## Zr3Au2Cd [P4/mmm], on the lattice of Zr3Au2In
LDA results
average DOS within approximately ±0.2 eV of the Fermi level: 1.060 states/eV per atom

## ScZrN [P6̄m2], (112̄0)-plane biaxial strain: +0.75%
r²SCAN results
average DOS within approximately ±0.2 eV of the Fermi level: 0.335 states/eV per atom
strain energy: 1.538 meV atom⁻¹
average in-plane stress (σxx + σyy)/2 (tensile > 0): 2.005 GPa

## MoSi2-type Au₂Al, uniaxial ε_[110] = +1.6%, ε⊥ = 0
r²SCAN results
average DOS within approximately ±0.2 eV of the Fermi level: 0.230 states/eV per atom
mean carrier speed at the Fermi energy: 12.19 10⁵ m/s
strain energy: 2.444 meV atom⁻¹
uniaxial stress σ (positive in tension): 2.811 GPa

## ordered Sn₀.₅Ge₀.₅ [P6̄m2], -1% strain applied along the [0001] axis
LDA results
average DOS within approximately ±0.2 eV of the Fermi level: 0.050 states/eV per atom
strain energy: 1.030 meV atom⁻¹
uniaxial stress σ (positive in tension): -1.186 GPa

## rock-salt CrC, (110)-plane biaxial strain: -1.6%
r2SCAN+SOC results
average DOS within approximately ±0.2 eV of the Fermi level: 0.482 states/eV per atom
maximum atom-resolved spin moment: 2.137 Bohr magnetons
maximum on-site orbital magnetic moment (absolute value): 0.022 Bohr magnetons

## La4PAsBiSb [P2/m]
HSE06 results
average DOS within approximately ±0.2 eV of the Fermi level: 0.071 states/eV per atom
modulus of rigidity (Hill average): 37.93 GPa
VRH-averaged elastic modulus E: 94.67 GPa
ν (Hill average): 0.248
polycrystalline longitudinal sound velocity: 4.186 km/s
polycrystalline shear wave velocity: 2.424 km/s

## ordered Sn₀.₈₇₅Si₀.₁₂₅ [R3m], (112̄0)-plane biaxial strain: +1.5%
MS-PBEl results
average DOS within approximately ±0.2 eV of the Fermi level: 0.068 states/eV per atom

## Ta₃Zr₂CN₄ [P3m1]
PBEsol results
average DOS within approximately ±0.2 eV of the Fermi level: 0.520 states/eV per atom
modulus of rigidity (Hill average): 176.5 GPa
VRH-averaged elastic modulus E: 440.9 GPa
elastic stiffness c11: 543.4 GPa
elastic stiffness c12: 175.9 GPa
elastic stiffness c13: 115.3 GPa